Relaxed structures from a DFT study of Zn on Al's site at the P core of the 30° Shockley partial in AlP (F-43m)

They can include metastable forms and reference structures, such as a clean host or a free molecule. Learned potentials proposed many of the starting structures, and made any amorphous part.

The defect in the dipole's cell (Al287P288Zn, charge -3), relaxed in r2SCAN:
576
Lattice="20.7067 -18.9869 0.9243 19.6401 18.9869 -0.847 0 0 15.4947" pbc="T T T"
P 12.069 9.078 -0.369
Al 14.314 9.857 -0.25
Al 27.749 9.881 -0.3
P 16.598 5.915 -0.206
P 23.326 5.916 -0.172
Al 18.835 6.699 -0.171
Al 25.555 6.706 -0.224
P 18.818 9.072 -0.182
P 25.526 9.072 -0.225
Al 21.055 9.862 -0.175
P 14.345 12.237 -0.224
Al 23.297 13.029 -0.164
Al 23.393 3.548 -0.118
P 21.061 12.232 -0.137
Al 16.592 13.023 -0.148
P 16.649 15.396 -0.059
P 23.32 15.394 -0.084
Al 21.301 0.387 0.021
Al 18.897 16.203 -0.034
Al 12.552 -2.805 0.247
Al 25.947 -2.761 0.213
P 28.295 -6.705 0.367
Al 10.372 -6.074 0.447
P 30.561 -3.473 0.359
Al 30.542 -5.872 0.455
P 10.399 -3.759 0.451
P 8.108 -6.757 0.581
Al 5.908 -2.773 0.709
Al 32.831 -2.725 0.794
P 5.954 -0.409 0.91
P 39.757 -0.408 1.036
Al 3.794 0.419 0.959
Al 37.556 0.396 1.094
P 33.002 -0.367 1.18
P 4.078 2.781 1.177
Al 6.39 3.5 1.221
P 6.428 5.897 1.331
Al 33.312 3.614 1.422
P 33.353 5.975 1.466
Al 8.699 6.668 1.466
Al 10.939 9.888 1.543
P 9.27 -0.606 1.621
P 11.046 2.691 1.598
P 31.084 2.92 1.573
P 13.212 5.904 1.633
Al 28.886 6.761 1.6
P 28.874 9.114 1.619
Al 13.247 3.515 1.721
P 26.675 5.925 1.707
Al 15.449 6.692 1.717
P 15.449 9.072 1.698
Al 24.411 9.867 1.72
P 29.004 -0.419 1.848
P 17.806 2.761 1.813
P 24.513 2.757 1.825
Al 20.034 3.546 1.828
Al 26.733 3.554 1.76
P 19.971 5.917 1.772
Al 22.203 6.705 1.764
P 22.178 9.075 1.757
Al 17.691 9.859 1.753
P 17.709 12.233 1.79
P 24.409 12.232 1.755
Al 19.95 13.027 1.809
Al 11.385 0.382 1.935
Al 24.648 0.388 1.936
P 19.993 15.398 1.892
Al 22.232 16.209 1.872
P 15.757 -0.404 1.975
P 22.428 -0.407 1.97
Al 17.958 0.394 1.956
P 18.075 -16.215 2.132
Al 20.312 -15.415 2.097
P 20.332 -3.56 2.103
Al 15.86 -2.769 2.111
Al 22.564 -2.774 2.104
P 20.387 -13.041 2.169
Al 22.634 -12.256 2.178
Al 15.94 -12.237 2.228
P 22.655 -9.879 2.201
Al 18.176 -9.085 2.206
Al 24.906 -9.103 2.246
P 18.156 -6.716 2.189
P 24.894 -6.725 2.214
Al 20.388 -5.93 2.17
P 13.658 -3.587 2.192
P 27.095 -3.559 2.188
Al 29.336 -2.734 2.227
Al 31.062 0.645 2.172
P 15.945 -9.871 2.255
Al 13.688 -5.948 2.251
Al 27.14 -5.932 2.281
Al 9.26 -2.892 2.326
P 29.405 -9.912 2.38
Al 11.483 -9.135 2.367
P 11.484 -6.793 2.382
P 31.667 -6.7 2.422
Al 7 -5.955 2.534
Al 33.927 -5.943 2.627
P 7.014 -3.6 2.601
P 33.979 -3.567 2.716
Al 36.249 -2.785 2.812
Al 7.306 0.324 2.779
P 2.679 -0.404 2.866
Al 0.494 0.407 2.923
P 36.453 -0.417 3.017
Al 34.236 0.36 3.111
P 7.561 2.688 3.164
P 34.385 2.752 3.324
P 9.82 5.845 3.445
Al 32.239 6.76 3.423
Al 9.861 3.428 3.462
Al 30.032 3.685 3.545
P 29.994 6.034 3.535
Al 12.059 6.675 3.546
P 12.066 9.074 3.504
Al 25.556 6.717 3.647
P 25.529 9.083 3.647
Al 14.314 9.861 3.623
Al 27.755 9.893 3.569
P 14.438 2.756 3.689
P 27.855 2.761 3.688
Al 16.663 3.544 3.737
P 16.603 5.918 3.668
P 23.328 5.919 3.701
Al 18.839 6.702 3.703
P 18.822 9.074 3.691
Al 21.06 9.866 3.699
P 14.339 12.243 3.652
P 21.069 12.236 3.734
Al 16.59 13.026 3.73
Al 23.306 13.037 3.706
Al 27.966 0.373 3.819
P 21.164 2.757 3.777
Al 23.387 3.549 3.753
P 16.645 15.4 3.824
P 23.345 15.404 3.777
Al 18.897 16.205 3.846
P 12.416 -0.427 3.934
P 19.074 -0.401 3.911
P 25.745 -0.406 3.9
Al 14.606 0.39 3.885
Al 21.292 0.388 3.891
P 21.415 -16.207 4.026
Al 23.675 -15.416 4.036
Al 19.195 -2.768 4.028
Al 16.967 -15.425 4.084
P 23.75 -13.039 4.115
Al 19.275 -12.254 4.114
P 19.292 -9.88 4.139
Al 21.532 -9.093 4.135
P 21.516 -6.72 4.114
Al 17.028 -5.924 4.125
Al 23.758 -5.937 4.137
P 16.974 -3.558 4.062
P 23.703 -3.565 4.062
Al 12.52 -2.786 4.114
Al 25.941 -2.767 4.095
P 17.039 -13.048 4.151
Al 26.018 -12.282 4.175
P 26.037 -9.891 4.194
Al 14.824 -9.081 4.201
P 14.802 -6.717 4.192
P 28.298 -6.702 4.242
P 30.571 -3.464 4.229
P 12.598 -9.871 4.303
Al 28.289 -9.097 4.291
Al 10.351 -5.975 4.305
Al 30.545 -5.869 4.327
P 10.334 -3.632 4.285
P 8.111 -6.741 4.45
Al 5.939 -2.753 4.57
Al 32.863 -2.755 4.658
P 6.03 -0.386 4.684
Al 3.846 0.407 4.778
Al 31.122 0.646 4.765
P 39.744 -0.406 4.933
Al 37.531 0.393 4.991
P 4.102 2.775 5.031
P 33.183 -0.432 5.078
Al 6.407 3.495 5.093
P 6.431 5.892 5.191
Al 33.333 3.621 5.284
P 33.361 5.981 5.335
Al 8.694 6.66 5.352
Al 10.941 9.886 5.418
P 11.028 2.711 5.487
P 31.125 2.902 5.458
P 13.215 5.911 5.514
Al 28.882 6.783 5.485
P 28.87 9.137 5.499
P 9.128 -0.534 5.584
Al 13.257 3.527 5.591
Al 26.725 3.563 5.611
P 19.972 5.916 5.647
P 26.673 5.936 5.578
Al 15.457 6.696 5.592
Al 22.204 6.706 5.638
P 15.452 9.074 5.57
P 22.178 9.075 5.632
Al 17.695 9.861 5.626
Al 24.411 9.87 5.595
P 24.407 12.234 5.629
P 17.806 2.76 5.695
P 24.507 2.761 5.694
Al 20.035 3.545 5.707
P 17.717 12.235 5.661
Al 19.96 13.032 5.68
Al 22.263 16.214 5.739
P 22.407 -0.409 5.843
P 29.181 -0.356 5.753
Al 11.227 0.35 5.838
Al 17.929 0.392 5.832
Al 24.62 0.391 5.815
P 20.016 15.403 5.762
P 15.711 -0.397 5.858
P 18.07 -16.218 6.007
Al 20.31 -15.419 5.973
P 20.388 -13.043 6.044
Al 20.386 -5.93 6.043
P 20.327 -3.561 5.976
Al 15.832 -2.762 5.989
Al 22.558 -2.775 5.978
Al 22.635 -12.255 6.052
Al 15.945 -12.232 6.1
P 15.946 -9.866 6.127
P 22.659 -9.877 6.075
Al 18.177 -9.082 6.079
Al 24.909 -9.097 6.117
P 18.154 -6.714 6.061
P 24.903 -6.717 6.087
Al 13.669 -5.921 6.129
P 13.618 -3.559 6.073
P 27.121 -3.538 6.06
Al 29.366 -2.699 6.1
P 29.41 -9.923 6.247
Al 11.465 -9.073 6.244
Al 27.15 -5.918 6.155
Al 9.209 -2.755 6.211
P 11.444 -6.712 6.26
P 31.666 -6.703 6.296
Al 6.995 -5.947 6.404
Al 33.924 -5.943 6.511
P 7.005 -3.599 6.471
P 33.97 -3.567 6.612
Al 7.274 0.366 6.633
Al 36.238 -2.779 6.695
P 2.763 -0.398 6.728
Al 0.555 0.4 6.788
P 36.416 -0.408 6.924
Al 34.201 0.412 7.042
P 7.531 2.725 7.057
P 34.39 2.784 7.206
P 9.816 5.859 7.33
Al 32.235 6.76 7.286
Al 9.824 3.451 7.356
Al 30.007 3.641 7.393
P 29.999 6.002 7.396
Al 12.06 6.678 7.431
P 12.067 9.076 7.381
Al 27.752 9.912 7.447
P 16.599 5.916 7.545
Al 25.557 6.717 7.523
P 25.53 9.086 7.523
Al 14.318 9.857 7.498
P 14.347 12.237 7.524
Al 27.985 0.418 7.636
P 14.417 2.756 7.564
P 27.824 2.783 7.551
Al 16.651 3.541 7.612
Al 23.394 3.551 7.63
P 23.329 5.921 7.576
Al 18.837 6.701 7.578
P 18.822 9.075 7.566
Al 21.06 9.868 7.573
P 21.073 12.24 7.61
Al 16.597 13.024 7.6
Al 23.311 13.042 7.582
P 25.767 -0.396 7.745
P 21.169 2.757 7.654
P 16.66 15.397 7.689
P 23.356 15.411 7.659
Al 18.913 16.203 7.713
P 12.333 -0.402 7.845
P 19.067 -0.402 7.778
Al 14.548 0.388 7.779
Al 21.285 0.387 7.766
P 21.433 -16.21 7.892
Al 23.694 -15.423 7.898
P 16.965 -3.559 7.928
P 23.709 -3.561 7.93
Al 19.188 -2.77 7.899
Al 16.977 -15.418 7.962
P 17.043 -13.043 8.024
P 23.756 -13.045 7.984
Al 19.278 -12.252 7.988
Al 26.019 -12.279 8.042
P 19.296 -9.878 8.011
Al 21.535 -9.091 8.008
P 21.52 -6.718 7.985
Al 17.022 -5.925 7.995
Al 23.761 -5.934 8.008
Al 12.475 -2.758 8.006
Al 25.948 -2.759 7.96
P 26.038 -9.891 8.061
Al 14.82 -9.08 8.069
P 14.796 -6.716 8.056
P 28.297 -6.71 8.113
P 30.561 -3.476 8.107
P 12.589 -9.863 8.159
Al 28.291 -9.105 8.162
Al 10.316 -5.887 8.203
Al 30.542 -5.875 8.203
P 10.259 -3.523 8.208
P 8.102 -6.721 8.329
Al 5.959 -2.764 8.449
Al 32.831 -2.727 8.542
P 6.13 -0.397 8.586
Al 3.921 0.401 8.668
P 39.785 -0.409 8.789
Al 37.576 0.394 8.845
P 32.998 -0.37 8.929
P 4.102 2.775 8.908
Al 6.385 3.538 8.981
P 6.425 5.923 9.068
Al 33.312 3.614 9.165
P 33.354 5.976 9.202
Al 8.693 6.668 9.246
P 31.084 2.921 9.318
Al 28.886 6.774 9.346
Al 10.942 9.887 9.298
P 10.995 2.7 9.356
P 13.207 5.9 9.394
P 15.448 9.07 9.447
P 28.871 9.131 9.364
Al 13.236 3.512 9.472
Al 26.734 3.559 9.506
P 19.97 5.916 9.521
P 26.677 5.932 9.453
Al 15.45 6.69 9.47
Al 22.202 6.707 9.512
P 22.178 9.076 9.505
Al 17.692 9.86 9.501
Al 24.411 9.872 9.469
P 17.715 12.235 9.537
P 24.409 12.237 9.508
P 29.003 -0.42 9.593
P 17.802 2.758 9.565
P 24.515 2.76 9.571
Al 20.031 3.545 9.578
Al 19.958 13.032 9.555
P 20.014 15.404 9.639
Al 22.261 16.215 9.617
P 15.714 -0.402 9.719
P 22.429 -0.407 9.707
Al 17.928 0.39 9.696
Al 24.649 0.39 9.679
Al 20.322 -15.42 9.84
P 20.331 -3.561 9.842
Al 22.563 -2.775 9.848
Al 11.195 0.349 9.811
P 18.084 -16.217 9.877
P 20.393 -13.045 9.915
Al 22.639 -12.257 9.924
P 22.658 -9.881 9.947
Al 18.177 -9.085 9.949
P 18.156 -6.717 9.928
Al 20.388 -5.93 9.913
P 13.614 -3.567 9.934
P 27.096 -3.559 9.934
Al 15.827 -2.767 9.856
Al 31.059 0.646 9.917
Al 15.941 -12.236 9.971
P 15.946 -9.87 9.993
Al 24.907 -9.104 9.99
P 24.895 -6.726 9.959
Al 13.668 -5.926 9.996
Al 27.14 -5.932 10.026
Al 29.336 -2.735 9.973
P 29.41 -9.916 10.124
Al 11.464 -9.074 10.103
P 11.441 -6.713 10.115
P 31.669 -6.702 10.171
Al 6.998 -5.942 10.29
Al 9.225 -2.746 10.254
Al 33.929 -5.943 10.376
P 7.011 -3.593 10.369
P 33.982 -3.568 10.462
Al 36.253 -2.786 10.557
P 2.774 -0.396 10.597
Al 7.226 0.398 10.586
Al 0.559 0.399 10.66
P 9.303 -0.507 10.816
P 36.456 -0.417 10.759
Al 34.239 0.361 10.854
P 7.493 2.759 10.931
P 34.388 2.753 11.066
P 9.808 5.845 11.213
Al 32.239 6.757 11.152
Al 9.81 3.424 11.256
Al 30.032 3.685 11.289
P 29.993 6.034 11.276
Al 12.048 6.669 11.313
P 12.064 9.07 11.257
Al 27.754 9.891 11.32
P 14.422 2.743 11.436
P 27.855 2.76 11.433
P 16.597 5.913 11.42
P 23.328 5.919 11.447
Al 25.555 6.716 11.394
P 18.819 9.072 11.439
P 25.528 9.081 11.395
Al 14.312 9.857 11.374
Al 21.057 9.865 11.446
P 14.34 12.241 11.4
P 21.166 2.756 11.523
Al 16.648 3.538 11.483
Al 23.388 3.549 11.5
Al 18.834 6.699 11.452
P 21.067 12.236 11.484
Al 16.59 13.026 11.476
Al 23.304 13.036 11.458
P 23.341 15.405 11.54
P 19.082 -0.403 11.636
P 25.744 -0.406 11.644
Al 21.297 0.387 11.628
Al 27.965 0.372 11.564
P 16.648 15.4 11.569
Al 18.901 16.205 11.587
Al 14.611 0.377 11.669
P 21.426 -16.212 11.767
Al 16.972 -15.427 11.827
Al 23.683 -15.423 11.774
P 16.975 -3.563 11.79
P 23.703 -3.567 11.805
Al 19.196 -2.77 11.766
Al 25.941 -2.768 11.84
P 12.426 -0.431 11.752
P 17.041 -13.049 11.893
P 23.755 -13.044 11.859
Al 19.277 -12.256 11.858
Al 26.017 -12.271 11.931
P 19.294 -9.881 11.883
P 26.037 -9.883 11.939
Al 14.826 -9.086 11.937
Al 21.534 -9.095 11.881
P 14.805 -6.724 11.919
P 21.517 -6.721 11.858
Al 17.028 -5.928 11.862
Al 23.759 -5.939 11.883
Al 12.514 -2.783 11.893
P 12.598 -9.874 12.013
Al 28.291 -9.094 12.039
P 28.298 -6.7 11.985
P 30.572 -3.463 11.975
Al 10.348 -5.973 12.102
Al 30.545 -5.867 12.075
P 10.325 -3.632 12.144
P 8.108 -6.744 12.205
Al 5.938 -2.765 12.33
Al 32.864 -2.754 12.403
P 6.06 -0.399 12.504
Al 31.119 0.646 12.509
Al 3.87 0.408 12.571
P 39.758 -0.404 12.656
Al 37.541 0.393 12.725
P 33.182 -0.43 12.821
P 4.076 2.779 12.785
Al 6.363 3.533 12.878
P 6.425 5.923 12.949
Al 33.334 3.619 13.025
P 33.36 5.979 13.07
Al 8.699 6.673 13.135
P 10.972 2.657 13.227
P 31.125 2.902 13.203
Al 28.881 6.769 13.231
P 28.872 9.12 13.243
Al 10.938 9.89 13.171
Al 13.197 3.476 13.331
P 13.195 5.877 13.268
P 26.671 5.928 13.323
Al 15.435 6.677 13.341
P 15.443 9.061 13.318
Al 24.407 9.861 13.343
P 17.81 2.76 13.436
P 24.506 2.758 13.44
Al 26.724 3.557 13.357
P 19.972 5.916 13.394
Al 22.203 6.703 13.385
P 22.174 9.071 13.379
Al 17.686 9.852 13.373
P 17.71 12.228 13.408
P 24.4 12.223 13.382
Al 19.951 13.027 13.428
P 29.179 -0.356 13.5
Al 20.036 3.546 13.451
P 19.999 15.398 13.511
Al 22.24 16.212 13.492
P 15.788 -0.411 13.59
P 22.409 -0.41 13.585
Al 17.979 0.394 13.571
Al 24.62 0.388 13.56
Al 20.315 -15.42 13.715
P 20.328 -3.562 13.716
Al 15.864 -2.776 13.73
Al 22.559 -2.777 13.722
Al 11.167 0.331 13.652
P 18.073 -16.217 13.752
P 20.389 -13.044 13.788
Al 22.638 -12.257 13.798
Al 15.946 -12.235 13.843
P 22.659 -9.879 13.822
Al 18.177 -9.085 13.822
P 18.155 -6.717 13.802
P 24.902 -6.718 13.835
Al 20.387 -5.931 13.787
P 13.662 -3.597 13.805
P 27.119 -3.538 13.806
Al 29.365 -2.699 13.847
P 15.946 -9.87 13.866
Al 24.91 -9.099 13.869
Al 13.692 -5.954 13.87
Al 27.15 -5.918 13.901
P 29.406 -9.909 13.992
Al 11.483 -9.138 13.976
P 11.487 -6.799 13.985
P 31.666 -6.698 14.043
Al 9.219 -2.89 14.134
Al 6.99 -5.973 14.16
P 6.983 -3.623 14.244
Al 33.924 -5.941 14.257
P 33.969 -3.565 14.357
Al 36.237 -2.777 14.438
P 2.722 -0.4 14.478
Al 0.525 0.404 14.53
Al 7.085 0.417 14.511
P 36.416 -0.405 14.658
P 9.19 -0.596 14.811
Al 34.2 0.415 14.783
P 7.487 2.733 14.787
P 34.388 2.788 14.952
Al 32.241 6.735 15.032
Zn 9.804 3.451 15.103
Al 30.007 3.633 15.141
P 9.81 5.859 15.075
P 30 5.992 15.144
Al 12.025 6.675 15.172
P 14.423 2.749 15.3
P 27.823 2.779 15.299
Al 27.983 0.414 15.385
P 21.17 2.756 15.399
Al 16.65 3.542 15.351
P 12.497 -0.446 15.526
P 19.09 -0.403 15.53
P 25.764 -0.399 15.494
Al 14.66 0.39 15.499
P 21.418 -16.209 15.645
Al 19.203 -2.77 15.646
Al 16.976 -15.417 15.707
Al 23.678 -15.42 15.657
P 23.752 -13.042 15.735
Al 19.276 -12.251 15.733
P 21.517 -6.718 15.732
Al 17.034 -5.932 15.743
P 16.985 -3.566 15.676
P 23.707 -3.561 15.678
P 17.04 -13.041 15.771
Al 26.019 -12.28 15.807
P 19.293 -9.877 15.758
P 26.037 -9.89 15.817
Al 14.826 -9.096 15.817
Al 21.534 -9.091 15.755
P 14.812 -6.734 15.805
Al 23.76 -5.934 15.757
P 12.602 -9.898 15.905
Al 28.291 -9.1 15.912
